Task: estimate the DFT-LDA result for GaNi3 (Pm-3m, cubic).
Answer: electronic density of states near the Fermi level (within about 0.2 eV) 1.204 states/eV per atom, average Fermi velocity 2.058 10⁵ m/s and maximum site-projected spin moment 0.000 Bohr magnetons

Task: estimate the DFT (PBEsol) result for VGa2 (P6422).
Answer: electronic density of states near the Fermi level (within about 0.2 eV) 0.869 states/eV per atom

Q: What does r2SCAN meta-GGA give for WMoSiN (Pmm2, orthorhombic) (+1% uniaxial deformation along [010])?
A: The electronic density of states near the Fermi level (within about 0.2 eV) is 0.400 states/eV per atom and the average Fermi velocity is 3.798 10⁵ m/s.

Task: estimate the r2SCAN meta-GGA result for SrCuSb (P6_3/mmc, hexagonal) (+2% uniaxial deformation along [0001]) (remark: doubtful).
Answer: electronic density of states near the Fermi level (within about 0.2 eV) 0.061 states/eV per atom

Q: What does MS2 give for NaSb (F-43m, cubic)?
A: The electronic density of states near the Fermi level (within about 0.2 eV) is 1.928 states/eV per atom and the average Fermi velocity is 3.081 10⁵ m/s.

Task: estimate the DFT (PBEsol) result for PtAgCuAl (Pmmm) (+2% biaxial strain in the (001) plane).
Answer: electronic density of states near the Fermi level (within about 0.2 eV) 0.387 states/eV per atom, average Fermi velocity 6.710 10⁵ m/s and E_strained − E_unstrained 6.939 meV per atom

Q: What does DFT (PBEsol) give for BeAu2 (I4/mmm)?
A: The electronic density of states near the Fermi level (within about 0.2 eV) is 0.247 states/eV per atom, the average Fermi velocity is 11.06 10⁵ m/s, the orientationally averaged unscreened plasma frequency is 8.440 eV, the basal-plane Drude plasma energy ħω_p is 8.551 eV, the Drude plasma energy ħω_p along the c axis is 8.212 eV and the direction-averaged ρλ is 8.801 10⁻¹⁶ Ω m².

Q: What does DFT (PBEsol) give for YScFe4 (F-43m, cubic)?
A: The electronic density of states near the Fermi level (within about 0.2 eV) is 0.812 states/eV per atom, the spin polarization P close to the Fermi level is 11.92 % and the maximum site-projected spin moment is 1.640 Bohr magnetons.

Q: What does DFT (PBEsol) give for Co2PtNi2 (R3m, rhombohedral) (under biaxial strain of +2.4% in the (0001) plane)?
A: The electronic density of states near the Fermi level (within about 0.2 eV) is 1.292 states/eV per atom, the spin polarization P close to the Fermi level is -73.93 %, the maximum site-projected spin moment is 1.786 Bohr magnetons and the mean in-plane stress σ_∥ (positive = tensile) is 10.44 GPa.

Q: What does DFT (PBEsol) give for NbMoCN (C2, monoclinic) (under biaxial strain of -2% in the (001) plane)?
A: The electronic density of states near the Fermi level (within about 0.2 eV) is 0.170 states/eV per atom, the E_strained − E_unstrained is 20.19 meV per atom and the mean in-plane stress σ_∥ (positive = tensile) is -15.80 GPa.

Task: estimate the DFT (PBEsol) result for alpha-tantalum.
Answer: electronic density of states near the Fermi level (within about 0.2 eV) 1.305 states/eV per atom and average Fermi velocity 6.128 10⁵ m/s

Q: What does DFT (PBEsol) give for FeNiB2 (Amm2, orthorhombic) (under biaxial strain of -1% in the (001) plane)?
A: The electronic density of states near the Fermi level (within about 0.2 eV) is 0.451 states/eV per atom, the average Fermi velocity is 3.047 10⁵ m/s, the spin polarization P close to the Fermi level is 5.60 %, the maximum site-projected spin moment is 0.922 Bohr magnetons, the E_strained − E_unstrained is 2.552 meV per atom and the mean in-plane stress σ_∥ (positive = tensile) is -5.274 GPa.

Task: estimate the revTPSS result for TaNi3Cu3Ga (Pmmm, orthorhombic).
Answer: electronic density of states near the Fermi level (within about 0.2 eV) 0.925 states/eV per atom

Q: What does PBE+D3(BJ) give for TiMoS4 (P2/m, monoclinic) (under biaxial strain of +1% in the (001) plane)?
A: The electronic density of states near the Fermi level (within about 0.2 eV) is 0.568 states/eV per atom, the E_strained − E_unstrained is 1.772 meV per atom and the mean in-plane stress σ_∥ (positive = tensile) is 1.690 GPa.

Task: estimate the WC result for ordered Si0.5Ge0.5 (P6_3/mmc, hexagonal).
Answer: electronic density of states near the Fermi level (within about 0.2 eV) 0.363 states/eV per atom, average Fermi velocity 11.36 10⁵ m/s and relative total energy (R-3m phase taken as zero) 279.9 meV per atom

Task: estimate the WC result for LaZn2 (P6/mmm, hexagonal).
Answer: electronic density of states near the Fermi level (within about 0.2 eV) 0.825 states/eV per atom and average Fermi velocity 4.035 10⁵ m/s

Q: What does r²SCAN+D3(BJ) give for ZrSeTe (P6_3mc, hexagonal) (at the lattice parameters of MoSeTe)?
A: The electronic density of states near the Fermi level (within about 0.2 eV) is 0.863 states/eV per atom.

Task: estimate the DFT (PBEsol) result for Pb5C4Ge (P3m1) (at 3 GPa).
Answer: electronic density of states near the Fermi level (within about 0.2 eV) 0.230 states/eV per atom

Task: estimate the DFT-LDA result for Cu2Co5Ni (P4/mmm, tetragonal).
Answer: electronic density of states near the Fermi level (within about 0.2 eV) 1.198 states/eV per atom, spin polarization P close to the Fermi level -66.52 % and maximum site-projected spin moment 1.567 Bohr magnetons

Q: What does MS2 give for VSnS4 (Cmmm) (at 1 GPa)?
A: The electronic density of states near the Fermi level (within about 0.2 eV) is 0.247 states/eV per atom, the spin polarization P close to the Fermi level is 65.48 % and the maximum site-projected spin moment is 1.286 Bohr magnetons.

Q: What does r2SCAN meta-GGA give for NaFeAs (sodium iron arsenide) (P4/nmm, tetragonal) (under biaxial strain of -3% in the (001) plane) (remark: doubtful)?
A: The electronic density of states near the Fermi level (within about 0.2 eV) is 0.318 states/eV per atom.

Task: estimate the revTPSS result for Ru2CoNiAl4 (R-3m, rhombohedral).
Answer: electronic density of states near the Fermi level (within about 0.2 eV) 0.202 states/eV per atom

Q: What does AM05 give for TaTiSi4 (Amm2, orthorhombic)?
A: The electronic density of states near the Fermi level (within about 0.2 eV) is 0.437 states/eV per atom.

Q: What does DFT-LDA give for CrMnTe2 (Pmma) (started as Pmma)?
A: The electronic density of states near the Fermi level (within about 0.2 eV) is 0.824 states/eV per atom, the spin polarization P close to the Fermi level is -14.76 % and the maximum site-projected spin moment is 3.502 Bohr magnetons.